DFT results

1. low-cristobalite SiO$_{2}$(101) with 4.9 single silanol groups per square nanometre, reaction O-Ta(NMe2)4* + H → O-Ta(NMe2)3(NMeCH2)* + H2 (hydrogen abstraction by a radical; following O-H* + Ta(NMe2)5 → O-Ta(NMe2)4* + HNMe2; the grafted Ta is bonded to one O of the surface), lateral cell area of 1.63 nm²: rev-vdW-DF2//r2SCAN+rVV10 (remark: not checked against measurements) activation energy with respect to the adsorbed reactant -0.03 eV, TS energy vs. separated reactants -0.15 eV, energy barrier of the reverse surface reaction, from adsorbed products 0.84 eV, energetic span δE, max(E$_{j}$ − E$_{i}$) with state j after state i, desorption included 0.03 eV
2. Si(100)-(2×1), with one F on each dimer atom, etch step (*Si)2(*SiF)SiF + HF(g) → (*Si)(*SiF)SiF2 + *SiH (HF breaking the Si-Si back bond; biaxially strained by -2%), 1.14 nm² cell: r2SCAN+rVV10 (remark: this method missed its lab check on barriers) reaction barrier measured from the adsorbed initial state 1.57 eV, E$_{TS}$ (relative to separated reactants) 1.15 eV, reverse barrier 1.90 eV, overall activation energy (maximum energy increase from any state to any subsequent state) 1.57 eV